Computed values

formula  space group  method  Fermi-level density of states [per eV per atom]
Zr8Co3Pd  C222  r2SCAN  1.00
La3Ir2Zn4  C2/m  r2SCAN  0.63
ScRuPdSn  F-43m  r2SCAN  0.74
UZr4N5  I4/m  r2SCAN  0.39
La2AgAu3Sn4  P-4m2  r2SCAN  0.41
TaMn2Pt  P4/mmm  r2SCAN  0.48
La3Mg3Ir2In  P-62m  r2SCAN  0.67
Y6As3PS2  C2/m  r2SCAN  0.26
FeCo6Ge  P-6m2  r2SCAN  1.02
Y4Al5Si2  P2/m  r2SCAN  0.46
Ca8Mg2In  Imm2  r2SCAN  0.88
Zr2In9  P-3m1  r2SCAN  0.48
Pt2Zn  I4/mmm  r2SCAN  0.37
Zr2Mo4Ga3C3  C2/c  r2SCAN  0.47
Ti3C2S  P6_3/mmc  r2SCAN  0.22
LaMgCuAg  F-43m  r2SCAN  1.07